Calculated properties

According to DFT (PBEsol), AgSnGaF6 (P312) (-3% biaxial strain in the (11-20) plane) has a strain-induced change in total energy of 1.313 meV atom⁻¹ and an average in-plane normal stress (+ tensile, − compressive) of -0.429 GPa.

According to DFT (PBEsol), MgZn4Se2Te3 (I-4m2) (-1.2% uniaxial strain along [001]) has a strain-induced change in total energy of 0.467 meV atom⁻¹ and a tension-positive uniaxial stress of -0.451 GPa.

According to DFT (r2SCAN), L10 MnPt (+1.6% uniaxial strain along [001]) has a strain-induced change in total energy of 1.553 meV atom⁻¹ and a tension-positive uniaxial stress of 2.221 GPa.

At the DFT (LDA) level, ordered AlP₀.₅As₀.₅ (No. 156) (-1.5% uniaxial strain along [0001]) shows a strain-induced change in total energy of 2.256 meV atom⁻¹ and a tension-positive uniaxial stress of -2.231 GPa.

According to rev-vdW-DF2, MoSeTe (No. 160) (+3% biaxial strain in the (0001) plane, other dimensions held) has a strain-induced change in total energy of 21.38 meV atom⁻¹ and an average in-plane normal stress (+ tensile, − compressive) of 4.916 GPa.

According to PET-OMat-S (machine-learned potential), half-Heusler SnPdHf (+2.4% biaxial strain in the (111) plane, other dimensions held) has a strain-induced change in total energy of 20.14 meV atom⁻¹ and an average in-plane normal stress (+ tensile, − compressive) of 5.953 GPa.

According to DFT (PBEsol), Al₅C₃N (No. 186) (+3% biaxial strain in the (10-10) plane) has a strain-induced change in total energy of 21.89 meV atom⁻¹ and an average in-plane normal stress (+ tensile, − compressive) of 9.885 GPa.

According to r²SCAN+D3(BJ), 1T-hafnium diselenide (+2% uniaxial strain along [0001]) has a strain-induced change in total energy of 0.899 meV atom⁻¹ and a tension-positive uniaxial stress of 0.617 GPa.

According to PET-OMAD-S+D3(BJ) (machine-learned potential), HRhS₂ (No. 31) (-1% biaxial strain in the (010) plane) has a strain-induced change in total energy of 1.457 meV atom⁻¹ and an average in-plane normal stress (+ tensile, − compressive) of -1.678 GPa.

At the PET-OMat-S (machine-learned potential) level, sodium nickel oxide (No. 14) (+1.5% shear strain between [100] and [010]) shows a strain-induced change in total energy of 0.394 meV atom⁻¹ and a τ of 0.819 GPa.

At the PET-MAD-S 1.6 (machine-learned potential) level, platinum ditelluride (No. 164) (+2.25% shear strain between [1-100] and [11-20]) shows a strain-induced change in total energy of 1.548 meV atom⁻¹ and a τ of 0.846 GPa.

At the PET-OMat-S (machine-learned potential) level, Ti₂CuGe (titanium copper germanide) (No. 123) (+1% biaxial strain in the (001) plane, other dimensions held) shows a strain-induced change in total energy of 2.305 meV atom⁻¹ and an average in-plane normal stress (+ tensile, − compressive) of 2.459 GPa.